## thermal ALD of MoSi<sub>2</sub> on Mo/Si-terminated tetragonal MoSi<sub>2</sub>(110) from MoI<sub>4</sub>, then Si<sub>2</sub>H<sub>6</sub>, doses: 10 Pa for 2 s then 100 Pa for 10 s, with 5 s purges
a mean-field microkinetic model on optB88-vdW//rev-vdW-DF2 (worse than guessing on published processes) results
remark: this model missed its lab check; growth from the precursor alone may be false; some by-products' volatility is assumed; no growth of MoSi2; that may be false, as this functional puts deposition too far uphill
net Mo growth per cycle (100 °C): 0.00 atoms/nm²
net Si growth per cycle (100 °C): 0.00 atoms/nm²
net Mo growth per cycle (200 °C): 0.00 atoms/nm²
net Si growth per cycle (200 °C): 0.00 atoms/nm²

## rhombohedral perovskite AlLaO<sub>3</sub>, W<sub>Al</sub> defect
DD-RSH-CAM results
remark: spin-orbit coupling matters here, and is left out; less sure for a partly filled d or f shell; r2SCAN misplaces the host's 4f levels; the host's gap may be too wide
transition level above valence band (+3/+2): 3.54 eV
transition level below conduction band (+3/+2): 2.88 eV
transition level above valence band (+2/+1): 4.05 eV
transition level below conduction band (+2/+1): 2.37 eV
transition level above valence band (+1/0): 4.64 eV
transition level below conduction band (+1/0): 1.78 eV